Calculated properties

At the DFT-PBEsol level, a neutral Bi-on-Sc antisite defect (BiSc) (site 3 of 3) in Sc4BiSe3 in Pmmm (32-atom cell, from the pure elements) shows a formation energy of 4.18 eV. According to rMS-RPBEl, a neutral W vacancy (site 1 of 2) in W3Cr2N5 in P-6m2 (40-atom cell, from the pure elements) (remark: doubtful: it includes the strain energy of another functional's geometry) has a formation energy of -1.45 eV. At the optB86b-vdW level, a neutral missing Au atom (VAu) in Sr2Pt3AuSi4 in P-4m2 (40-atom cell, from the pure elements) (remark: doubtful: it includes the strain energy of another functional's geometry) shows a formation energy of 1.11 eV. At the DFT-PBEsol level, a neutral missing Sc atom (VSc) (site 2 of 2) in Sc3ZrPd12 in P4/mmm (32-atom cell, from the pure elements) shows a formation energy of 5.27 eV. According to MS1, a neutral missing vanadium atom (Va_V) (next to 2 C and 4 N) in Ti4V3C2N5 in P-1 (28-atom cell, from the pure elements) (remark: doubtful: it includes the strain energy of another functional's geometry) has a formation energy of 2.45 eV. According to PET-OMat-S (machine-learned potential), a neutral S-on-Pb antisite defect (SPb) (site 3 of 4) in Pb4Sn3S7 in Imm2 (28-atom cell, from the pure elements) has a formation energy of 2.75 eV. At the DFT (LDA) level, a neutral Ag-on-Al antisite (site 3 of 3) in YAg7Al5 in C2 (26-atom cell, from the pure elements) (remark: doubtful: it includes the strain energy of another functional's geometry) shows a formation energy of 0.27 eV. At the DFT-HSE06 level, a neutral Sn-on-Bi antisite defect (SnBi) in La3Sn4Bi in I4/mcm (32-atom cell, from the pure elements) (remark: doubtful: it includes the strain energy of another functional's geometry) shows a formation energy of 0.40 eV. According to PET-OMAD-S (machine-learned potential), a neutral Zn vacancy (8-fold site) in CaCu2Zn9 in P6/mmm (36-atom cell, from the pure elements) has a formation energy of 0.96 eV. According to N12, a neutral W vacancy in V3WAl2C2 in P3m1 (32-atom cell, from the pure elements) (remark: doubtful: it includes the strain energy of another functional's geometry) has a formation energy of 2.67 eV. At the rev-vdW-DF2 level, a neutral missing Sn atom (VSn) in CaCuSn in P31m (27-atom cell, from the pure elements) (remark: doubtful: it includes the strain energy of another functional's geometry) shows a formation energy of 1.77 eV. According to DFT-r2SCAN, a neutral missing O atom (VO) (site 1 of 2) in HCrO2 in Cc (32-atom cell, from the pure elements) has a formation energy of 4.46 eV.